compound  space group  functional  result
La2ZnIrO6  R-3  r2SCAN shifted to the HSE06 gap  absorption coefficient at 589 nm from direct transitions 15 per μm
Pb3Po2I2  C2/m  r2SCAN+rVV10 shifted to the HSE06 gap  absorption coefficient at 589 nm from direct transitions 33 per μm; ideal solar cell efficiency η (thickness L = 0.5 μm, direct absorption) 27.5 %